* the reaction Al(CH3CH(CH2)CH3)2(EtCp)* → Al(CH3CH(CH2)CH3)(EtCp)* + CH3CH(CH2)CH3* on Al/Ir-terminated IrAl(110): optB88-vdW//rev-vdW-DF2 (remark: the same calculation in rev-vdW-DF2 missed its lab check; only an estimate, as no saddle converged) E$_{a}$ from the adsorbed reactant 0.56 eV, saddle-point energy with respect to the gaseous reactant -2.55 eV
* *CH$_{2}$NH → *CHNH + *H over Mo(111): r²SCAN+rVV10//rev-vdW-DF2 (remark: the same calculation in rev-vdW-DF2 missed its lab check) E$_{a}$ from the adsorbed reactant 0.57 eV, saddle-point energy with respect to the gaseous reactant -2.05 eV
* *CHCOH → *CHCO + *H over Cu(111): r²SCAN+rVV10//rev-vdW-DF2 (remark: the same calculation in rev-vdW-DF2 missed its lab check; a much lower path may exist) E$_{a}$ from the adsorbed reactant 1.54 eV, saddle-point energy with respect to the gaseous reactant -0.87 eV
* elementary step cyclo[C(CC)CCC(CH)CHCH]* → cyclo[C(C)CCC(CC)CHCH]* + H* on the Ru(10$\bar{1}$5) surface: r²SCAN+rVV10//rev-vdW-DF2 (remark: the same calculation in rev-vdW-DF2 missed its lab check) E$_{a}$ from the adsorbed reactant 0.81 eV
* CH$_{3}$CHCH* dissociation to CH$_{3}$CCH* and H* on Mo/Si-terminated t-MoSi$_{2}$(110): rev-vdW-DF2 (remark: this method missed its lab check) E$_{a}$ from the adsorbed reactant 0.25 eV
* RhCl3* dissociation to RhCl2* + Cl* at the (211) surface of rhodium: r²SCAN+rVV10//rev-vdW-DF2 (remark: the same calculation in rev-vdW-DF2 missed its lab check; it probably has a faster way to split; the slab's lower magnetic state isn't used) E$_{a}$ from the adsorbed reactant 0.02 eV, saddle-point energy with respect to the gaseous reactant -6.68 eV
* formation of Ti(CH$_{3}$)* and CH$_{2}$* from Ti(CH$_{2}$)(CH$_{3}$)* on (021)-oriented C49-TiSi$_{2}$ with silicon termination (axis convention a < c < b): r²SCAN+rVV10//rev-vdW-DF2 (remark: the same calculation in rev-vdW-DF2 missed its lab check) E$_{a}$ from the adsorbed reactant 0.94 eV
* the reaction Ti(CH3)CpCl2* → TiCpCl2* + CH3* on Al-terminated Al3Ti(110): rev-vdW-DF2 (remark: this method missed its lab check; the barrier may be far too high, as the path may not begin at the reactant's lowest pose; only an estimate, as no saddle converged) E$_{a}$ from the adsorbed reactant 0.38 eV
* CH$_{2}$C* → CH$_{2}$* + C* on Ir(211): RPBE//rev-vdW-DF2 E$_{a}$ from the adsorbed reactant 1.78 eV
* Ti(NH)I$_{4}$* → Ti(NH)I$_{3}$* + I* on N/Ti-terminated TiN(100): optB88-vdW//rev-vdW-DF2 (remark: the same calculation in rev-vdW-DF2 missed its lab check; the barrier may be too low, as DFT didn't follow the whole path) E$_{a}$ from the adsorbed reactant 0.22 eV
* reaction CH3CH2CH2CH3* → CH3CH2CH2CH2* + H* on Si-terminated ZrSi2(021) (axes c < a < b): RPBE//rev-vdW-DF2 (remark: the barrier may be too low, as DFT didn't follow the whole path; the reactant is unbound in this method, so this means little) E$_{a}$ from the adsorbed reactant 1.63 eV
* Al(C$_{2}$H$_{5}$)$_{3}$* → Al(C$_{2}$H$_{5}$)$_{2}$* + C$_{2}$H$_{5}$* on Al-terminated θ-CuAl$_{2}$(001) with 21.9 preadsorbed Cu atoms per nm², 1.46 nm² cell: optB88-vdW//rev-vdW-DF2 (remark: the same calculation in rev-vdW-DF2 missed its lab check on clean surfaces' barriers; the surface itself rearranges; the layer rearranges into a lower form than its reference; an adsorbed state may be short-lived; the layer has a lower arrangement that the search missed; counts from the reactant's rearranged layer; the layer is metastable) E$_{a}$ from the adsorbed reactant 0.30 eV
* CH$_{3}$C(CH)N* → CH$_{3}$CN* + CH* on Ni(111): RPBE//rev-vdW-DF2 E$_{a}$ from the adsorbed reactant 0.94 eV
* SiH$_{3}$F* → SiH$_{3}$* + F* step on the Ni-terminated δ-Ni$_{2}$Si(100) slab (axes b < a < c): RPBE//rev-vdW-DF2 (remark: it probably has a faster way to split; only an estimate, as no saddle converged) E$_{a}$ from the adsorbed reactant 0.98 eV, saddle-point energy with respect to the gaseous reactant -0.21 eV
* reaction Pt(MeCp)(CH3)3* → Pt(MeCp)(CH3)2* + CH3* on Si-terminated PtSi(011) (axes b < a < c) precovered with 3.8 N(CH3)2 per nm², 1.58 nm² cell: rev-vdW-DF2 (remark: this method missed its lab check on clean surfaces' barriers) E$_{a}$ from the adsorbed reactant 0.63 eV, saddle-point energy with respect to the gaseous reactant 0.12 eV
* the reaction SiH2Cl* → SiHCl* + H* on Si-terminated CoSi2(111): optB88-vdW//rev-vdW-DF2 (remark: the same calculation in rev-vdW-DF2 missed its lab check) E$_{a}$ from the adsorbed reactant 0.26 eV